1. cyclo[CH(O)CH2CH2CHCHCH2CH2CH]* + O* → cyclo[CCH2CH2CH(O)CHCH2CH2CH]* + OH* on Rh(211): RPBE//rev-vdW-DF2 activation barrier from the separately adsorbed reactants 1.41 eV
2. SiPh(OMe)3 adsorbed on bare RuO2(110), coverage 0.85 per nm², intact: vdW-DF2 (remark: the same calculation in r2SCAN+rVV10 missed its lab check; at best metastable, as a reacted form is lower in r2SCAN+rVV10) adsorption energy (negative if bound) -2.13 eV